First-principles data

| Formula | Space group | Method | Result |
|---|---|---|---|
| Ti2PtNiSi2 | Pmn21 | PBE | D(E) averaged from about 0.4 eV below to about 0.4 eV above E$_{F}$ 0.471 states/eV per atom |
| La$_{3}$Pd$_{3}$As$_{4}$ | I$\bar{4}$3d, cubic | r²SCAN | volume per atom 22.4 Å^3/atom |